Calculated properties

Q: What does PBEsol + Landauer transport give for the (213) twin boundary in θ-CuAl2 (remark: the same calculation in r2SCAN missed its lab check on pure metals' clean boundaries; may include another fault beside the boundary)?
A: The area-normalized resistance is 0.593 fΩ m², the average reflection probability R is 37.8 % and the conductance per area from the Landauer formula is 0.6383 ×10¹⁵ S/m².

Task: estimate the PBEsol result for the Mo/MoO2/Mo trilayer of bcc Mo(110) and approximately 4 Å of MoO2 quenched from the melt (min. energy over 3 small samples, stack read from bottom to top, orientation relationship: close-packed rows parallel) (remark: the same calculation in r2SCAN missed its lab check; a learned potential made the glass; the film has reacted with the leads).
Answer: rigid W_sep at the weakest rigid cut 2.50 J m⁻², W_sep (relaxed) at the weakest rigid cut 0.54 J m⁻², rigid work of adhesion of the bottom Mo/MoO2 interface 4.98 J m⁻² and rigid work of separation between the MoO2 and the upper Mo 8.52 J m⁻²

Q: What does CCSD(T)//ωB97X-D3(BJ) give for gaseous TaOF2 (name: difluorooxotantalum) (remark: not checked against measurements)?
A: The vertical ionization energy is 9.45 eV, the AIE is 8.97 eV, the VEA is 1.84 eV, the adiabatic EA is 1.89 eV and the anion vertical electron detachment energy (VEDE) is 1.94 eV.

Task: estimate the transition-state theory on r2SCAN+rVV10 result for the reaction Ru(cymene)(chd) → Ru(cymene)* + chd* (Ru(cymene)(chd) = (1,3-cyclohexadiene)(p-cymene)ruthenium) at a full inhibitor layer of bis(dimethylamino)dimethylsilane (bound by SiMe2(NMe2)2 → SiC6H17N2* + ½ H2; 1.9 per nm²) on bare Ru(0001) surface (10 Pa gas pressure, 1.57 nm² cell) (remark: not checked against measurements; from a constrained structure, not a true saddle; the inhibitors move aside, over an unknown barrier; the top may be a constrained point on the way into the layer; with estimated vibrations).
Answer: log10 A (s⁻¹), reaction from the adsorbed state, 250 °C 12.3 and decadic logarithm of the rate coefficient in s⁻¹ for reaction out of the adsorbed state at 250 °C -27.7

Q: What does r2SCAN give for a nearest-neighbor Hf_{Al}–H_{i} pair in α-Al2O3 in R-3c (charge -2, C1 symmetry, local vibrational mode: the 2nd highest of 3)?
A: The fractional contribution of the defect's hydrogen atom to the kinetic energy of the mode is 0.97 and the inclination to the c axis of the motion of the hydrogen atom in the defect is 42 °.

Task: estimate the LAK ΔSCF on r2SCAN geometries result for a metal with a share of the trapped electrons at an O vacancy holding one H (charge -1; with two electrons trapped on metals) in non-crystalline In–Ga–Zn oxide with [In]:[Ga]:[Zn] = 2:1:3 (remark: not checked against measurements; a learned potential made the glass; without the cell's charged background, about 0.2 eV higher per unit of positive charge; some sites may ionize in a larger cell; some sites include a lasting rearrangement of the glass; most sites are probably less stable than at charge +1).
Answer: average In 3d chemical shift at 8 indium sites from the mean indium binding energy in the defect-free film -0.23 eV, minimum In 3d core-level shift (CLS) across 8 In sites, referenced to the mean In binding energy in the defect-free film -0.46 eV and In 3d chemical shift with respect to the average In 3d binding energy in the defect-free film, highest of 8 sites where that atom is indium 0.08 eV

Q: What does r2SCAN on r2SCAN+rVV10 geometries give for the reaction P=O + HF → P(F)-OH of one molecule with one P=O bond in borophosphosilicate glass (Si28B6P4O75, B:P:Si = 3:2:14) (one reacting P=O bond (1.45 Å, chosen for a low TS), attacked P center bonded to 4 O in all, the bond's O to 1 P) (remark: not checked against measurements; the glass is a bond-switching model)?
A: The initial-state energy (molecule next to the bond) referenced to the free gas and the bare glass is -0.55 eV.

Task: estimate the LDA result for wurtzite AlN doped with 16.7% Yb on the cation sites (relaxed lattice parameters and positions (zero stress), one Al40Yb8N48 SQS, no configurational averaging).
Answer: static k value perpendicular to the c-axis at fixed strain 9.00 and c-axis static dielectric constant, strain-clamped 11.26

Q: What does optB88-vdW//rev-vdW-DF2 give for the reaction CHCHCHC* → CCHCHC* + H* on Al-terminated γ-TiAl(110) (remark: not checked against measurements)?
A: The reaction energy at infinite separation of the adsorbed species is -0.35 eV.

Q: What does RPBE ΔSCF on r2SCAN+rVV10 geometries give for a surface Ru atom (bonded to H, 6 Al and 4 Ru, and to Cl of the adsorbate; 0.1 Å above the adsorbate-free surface's top heavy atom) beside reacted HCl (split into Cl (on Al and Ru) and H (on Ru)) on clean RuAl(110) (areal coverage of 1.00 per square nanometer) (remark: its lab check passed, but had no case like this; other products may be lower)?
A: The XPS chemical shift of Ru 3d5/2 from the substrate component is 0.12 eV.

Q: What does transition-state theory on r2SCAN+rVV10 give for the reaction O-H* + HfCp2Cl2 → O-Hf(C5H5)2Cl* + HCl (HfCp2Cl2 = dichlorobis(cyclopentadienyl)hafnium) on a-SiO2 with a surface OH coverage of 4.1 per nm² (10 Pa gas pressure, 1.45 nm² cell) (remark: this method missed its lab check on sticking probabilities; a lower path may exist; one patch of a glass that a learned potential made; the slab has a lower form)?
A: The log10 of the rate constant of the reverse reaction in s⁻¹ at 250 °C is 10.5 and the log10 of the reactive sticking coefficient at 250 °C is -3.0.

Task: estimate the PBEsol result for Nb/N co-doped SrTiO3 perovskite (1 Nb replacing Ti and 1 N replacing O per 4 f.u.) (lowest-energy configuration found, zero stress, space group P1, pseudocubic axes a ≤ b ≤ c, single-domain response at 0 K and constant strain) (remark: the same calculation in r2SCAN+rVV10 missed its lab check; functionals disagree on whether it's polar; the cell is polar, so this may be a frozen ferroelectric's response; omits the quantum motion that keeps real SrTiO3 non-polar).
Answer: relative permittivity ε_r in the b direction from the D–E chord between ±1 MV/cm 179, field-induced polarization at 1 MV/cm along the b axis, for the stiffer field polarity 14.64 μC cm⁻², energy storage density at 1 MV/cm along b, in the stiffer direction 5.27 J/cm³, change in polarization on applying 1 MV/cm along the softer of the ±b directions 16.93 μC cm⁻² and stored energy density at 1 MV/cm along the b axis for the softer field polarity 5.66 J/cm³

Q: What does r2SCAN on r2SCAN+rVV10 geometries give for a Hf atom (in C6H18HfN3; bonded to 3 N, and to 2 O of the surface) of the adsorbed product of the step O-H* + Hf(NMe2)4 → O-Hf(NMe2)3* + HNMe2 on surface-hydroxylated m-ZrO2(-111) (4.5 OH_br/nm²) (areal coverage of 0.75 per square nanometer) (remark: the product may have lower forms)?
A: The ground-state QTAIM charge of Hf is 2.42 e, the Bader charge on Hf in the core-hole state, including the charge of the hole is 2.46 e and the number of electrons gained by the adsorbate on core-hole formation from Bader analysis, which overestimates the charge transfer is 0.38.

Q: What does HSE06 give for O-deficient site (V_O) with added N close to the a-Al2O3/a-InGaZnO4 interface (1.5 Å from interface 1 on the amorphous InGaZnO4 side) (remark: one site in one model; a metastable level; the glass itself may hold the carrier; this method missed its lab check)?
A: The (+1/0) charge transition level above the VBM of amorphous InGaZnO4 is 2.37 eV.

Q: What does PBE0-D3(BJ)/SMD//B3LYP-D4 with 12 explicit outer waters give for the binding of C6H4O2²⁻ to [Ni(C6H4O2)(H2O)4] in water to give [Ni(C6H4O2)2(H2O)2]²⁻ and 2 H2O (ligand, in any protonation state: catecholate) (remark: the same calculation in ωB97M-V/SMD missed its lab check; the method's mean absolute error on like measurements is 2.2 log units)?
A: The log10 of the complex formation constant at 25 °C is 8.0.

Task: estimate the PBEsol at r2SCAN's lattice result for a nearest-neighbor N_{O}–Si_{In} pair in bixbyite In2O3 in Ia-3 (charge +3, C1 symmetry, local vibrational mode: the 3rd highest of 6) (remark: its lab check passed, but had no case like this).
Answer: mode frequency (harmonic) 721 cm^-1